Formula & Space group & Case & Functional & Remark & Result \\
\hline
Y2Sc4InN7 & Imm2 & In_Y^0 defect (site 2 of 2), 28-atom cell, from the pure elements & mBEEF & doubtful: it includes the strain energy of another functional's geometry & formation enthalpy 4.06 eV \\
Co2PtNi2Al5 & P4mm & neutral Al-on-Ni antisite (site 1 of 2), 40-atom cell, from the pure elements & DFT-LDA & doubtful: it includes the strain energy of another functional's geometry & formation enthalpy 1.94 eV \\
Sb2SeTe2 & Pnma & neutral Se interstitial, 40-atom cell & DFT (PBEsol) & - & maximum displacement of a host atom from its unrelaxed position 1.441 Å \\
SrPd2In & R-3m & Sr_i^0 defect, 32-atom cell & r2SCAN meta-GGA & - & maximum displacement of a host atom from its unrelaxed position 1.373 Å \\
La2Pt4GeSi3 & P-4m2 & - & DFT (PBEsol) & - & DOS within ~0.4 eV of EF 0.510 states/eV per atom \\
SrLaCoH6 & F-43m & V_Co^0 defect, 36-atom cell & r2SCAN meta-GGA & doubtful & total magnetization of the cell 5 μB \\
Ca3PdCu & - & (010) film, about 8 Å thick (on the ordered crystal's own axes) & HSE06 hybrid DFT & - & calculated energy gap 0.00 eV \\
Cr2InCl6 & P-31m & (11-20) surface, 9.3 Å film & DFT (PBEsol) & - & net magnetization 0.78 μ_B/atom \\